Computed values

formula; symmetry; functional; result
Ba3In7Pd4; C2/m, no. 12; r2SCAN; "states at the Fermi level per eV per atom of its element (Ba 5d) 0.44; states at the Fermi level per eV per atom of its element (Pd 4d) 0.19; states at the Fermi level per eV per atom of its element (In 5s) 0.047; states at the Fermi level per eV per atom of its element (In 5p) 0.48"
Ca2MgNZn; P4/mmm, no. 123; r2SCAN; "states at the Fermi level per eV per atom of its element (Ca 3d) 0.42; states at the Fermi level per eV per atom of its element (Zn 3d) 0.003; states at the Fermi level per eV per atom of its element (N 2p) 0.18"
Cu3Mg2Rh; R-3m, no. 166; r2SCAN; "states at the Fermi level per eV per atom of its element (Rh 4d) 0.50; states at the Fermi level per eV per atom of its element (Cu 3d) 0.13"
Au3Pt5; Pmmm, no. 47; r2SCAN; "states at the Fermi level per eV per atom of its element (Pt 5d) 1.26; states at the Fermi level per eV per atom of its element (Au 5d) 0.28"
Mn2RhS6; C2/m; r2SCAN+rVV10; "states at the Fermi level per eV per atom of its element (Mn 3d) 0.063; states at the Fermi level per eV per atom of its element (Rh 4d) 0.68; states at the Fermi level per eV per atom of its element (S 3p) 0.46"
HfMg2Pd3; Cmmm, no. 65; r2SCAN; "states at the Fermi level per eV per atom of its element (Hf 5d) 0.83; states at the Fermi level per eV per atom of its element (Pd 4d) 0.18"
CoYZn; C2/m, no. 12; r2SCAN; "states at the Fermi level per eV per atom of its element (Y 4d) 0.68; states at the Fermi level per eV per atom of its element (Co 3d) 0.48; states at the Fermi level per eV per atom of its element (Zn 3d) 0.008"
La3Mg7Rh4; C2/m; r2SCAN; "states at the Fermi level per eV per atom of its element (La 5d) 0.75; states at the Fermi level per eV per atom of its element (La 4f) 0.076; states at the Fermi level per eV per atom of its element (Rh 4d) 0.31"
Ir2La3NiZn3; P-62m, no. 189; r2SCAN; "states at the Fermi level per eV per atom of its element (La 5d) 0.78; states at the Fermi level per eV per atom of its element (La 4f) 0.096; states at the Fermi level per eV per atom of its element (Ni 3d) 0.44; states at the Fermi level per eV per atom of its element (Ir 5d) 0.28; states at the Fermi level per eV per atom of its element (Zn 3d) 0.008"
As4FeMn3; P2/m, no. 10; r2SCAN; "states at the Fermi level per eV per atom of its element (Mn 3d) 0.31; states at the Fermi level per eV per atom of its element (Fe 3d) 0.98; states at the Fermi level per eV per atom of its element (As 4s) 0.025; states at the Fermi level per eV per atom of its element (As 4p) 0.30"
Ba2Mg12Ag5; R-3m; r2SCAN; "states at the Fermi level per eV per atom of its element (Ba 5d) 1.21; states at the Fermi level per eV per atom of its element (Ag 4d) 0.025"
CoSc2Zn; Cmcm, no. 63; r2SCAN; "states at the Fermi level per eV per atom of its element (Sc 3d) 0.55; states at the Fermi level per eV per atom of its element (Co 3d) 0.22; states at the Fermi level per eV per atom of its element (Zn 3d) 0.014"
AgAu4Ca5; P4/mmm, no. 123; r2SCAN; "states at the Fermi level per eV per atom of its element (Ca 3d) 0.71; states at the Fermi level per eV per atom of its element (Ag 4d) 0.030; states at the Fermi level per eV per atom of its element (Au 5d) 0.049"
Ag2GaMg; P4/mmm, no. 123; r2SCAN; "states at the Fermi level per eV per atom of its element (Ag 4d) 0.040; states at the Fermi level per eV per atom of its element (Ga 4s) 0.13; states at the Fermi level per eV per atom of its element (Ga 4p) 0.40"
ScHf5Co6; Immm; r2SCAN; "states at the Fermi level per eV per atom of its element (Sc 3d) 0.32; states at the Fermi level per eV per atom of its element (Hf 5d) 0.40; states at the Fermi level per eV per atom of its element (Co 3d) 0.14"
IrLaNiSn2; P4/nmm, no. 129; r2SCAN; "states at the Fermi level per eV per atom of its element (La 5d) 0.67; states at the Fermi level per eV per atom of its element (La 4f) 0.072; states at the Fermi level per eV per atom of its element (Ni 3d) 0.37; states at the Fermi level per eV per atom of its element (Ir 5d) 0.32; states at the Fermi level per eV per atom of its element (Sn 5s) 0.024; states at the Fermi level per eV per atom of its element (Sn 5p) 0.26"
Al4Ir3Pd; P4/mmm, no. 123; r2SCAN; "states at the Fermi level per eV per atom of its element (Ir 5d) 0.34; states at the Fermi level per eV per atom of its element (Pd 4d) 0.29; states at the Fermi level per eV per atom of its element (Al 3p) 0.15"
AsCu2S3; Cc, no. 9; r2SCAN; "states at the Fermi level per eV per atom of its element (Cu 3d) 0.69; states at the Fermi level per eV per atom of its element (As 4s) 0.15; states at the Fermi level per eV per atom of its element (As 4p) 0.21; states at the Fermi level per eV per atom of its element (S 3p) 0.73"
Au4Ba2CaGe3; P-4m2, no. 115; r2SCAN; "states at the Fermi level per eV per atom of its element (Ba 5d) 0.47; states at the Fermi level per eV per atom of its element (Ca 3d) 0.32; states at the Fermi level per eV per atom of its element (Au 5d) 0.11; states at the Fermi level per eV per atom of its element (Ge 4s) 0.040; states at the Fermi level per eV per atom of its element (Ge 4p) 0.55"
Cr4GaGeN2; P-6m2, no. 187; r2SCAN; "states at the Fermi level per eV per atom of its element (Cr 3d) 0.82; states at the Fermi level per eV per atom of its element (Ga 4s) 0.018; states at the Fermi level per eV per atom of its element (Ga 4p) 0.12; states at the Fermi level per eV per atom of its element (Ge 4s) 0.059; states at the Fermi level per eV per atom of its element (Ge 4p) 0.37; states at the Fermi level per eV per atom of its element (N 2p) 0.11"
Co6FeZn; P-6m2, no. 187; r2SCAN; "states at the Fermi level per eV per atom of its element (Fe 3d) 0.75; states at the Fermi level per eV per atom of its element (Co 3d) 0.87; states at the Fermi level per eV per atom of its element (Zn 3d) 0.024"
Y5Au2Te2; Cmce; r2SCAN+rVV10; "states at the Fermi level per eV per atom of its element (Y 4d) 0.87; states at the Fermi level per eV per atom of its element (Au 5d) 0.046; states at the Fermi level per eV per atom of its element (Te 5s) 0.013; states at the Fermi level per eV per atom of its element (Te 5p) 0.076"
Ca3AgGe3; Cmcm; r2SCAN; "states at the Fermi level per eV per atom of its element (Ca 3d) 0.11; states at the Fermi level per eV per atom of its element (Ag 4d) 0.052; states at the Fermi level per eV per atom of its element (Ge 4s) 0.013; states at the Fermi level per eV per atom of its element (Ge 4p) 0.19"
Ge5La8Rh; I-4, no. 82; r2SCAN; "states at the Fermi level per eV per atom of its element (La 5d) 0.48; states at the Fermi level per eV per atom of its element (La 4f) 0.038; states at the Fermi level per eV per atom of its element (Rh 4d) 0.074; states at the Fermi level per eV per atom of its element (Ge 4s) 0.006; states at the Fermi level per eV per atom of its element (Ge 4p) 0.15"